We ran PBEsol+DMFT on intermetallic Rh$_2$Ni$_3$ (No. 139) and found that its largest lasting moment of a d shell in the paramagnet is 0.265 μB, its largest instantaneous moment of a d shell is 1.262 μB and its mass enhancement of the quasiparticles is 1.671.
When calcium nickel antimonide (CaNi$_2$Sb$_2$) (No. 139) is calculated with PBEsol+DMFT, the largest lasting moment of a d shell in the paramagnet is 0.050 μB, the largest instantaneous moment of a d shell is 0.921 μB and the mass enhancement of the quasiparticles is 1.239.